DFT results

orthorhombic Sr2Rh3 (Cmce) | DFT-PBEsol | formation energy: -0.16 eV per atom
orthorhombic HfBeZn (Immm) | r²SCAN+rVV10 | formation energy: -0.21 eV per atom
orthorhombic Ba2AsCl (Pnma) | DFT-r2SCAN | formation energy: -1.99 eV per atom
Cu4TiSe4 (P-43m) | HSEsol | formation energy: -0.65 eV per atom
cubic Nd4C6H3 (I-43d) | r²SCAN+rVV10 | formation energy: -0.31 eV per atom
Li2NiAuO4 (I4/mmm) | r²SCAN+U | formation energy: -1.10 eV per atom
rhombohedral cesium thallium trichloride (R-3) | r²SCAN+rVV10 | formation energy: -1.62 eV per atom
cubic LiTl2BiF6 (Fm-3m) | DFT-r2SCAN | formation energy: -2.40 eV per atom